Simulation summary

Within DD-PBE0 on HSE06 geometries, substitutional Zn on the Sn site (ZnSn) in cassiterite (SnO2) (charge -1, spin 1/2, about Cs symmetry, nucleus: Sn with 6 O at 2.00 to 2.13 Å, 2.13 Å from the atom with the most spin) (remark: the isotropic part lacks core polarization) is found to have an isotropic ¹¹⁹Sn hyperfine coupling constant A_iso of 143 MHz and an anisotropic part (A∥ − a)/2 of the ¹¹⁹Sn hyperfine interaction of 5.48 MHz.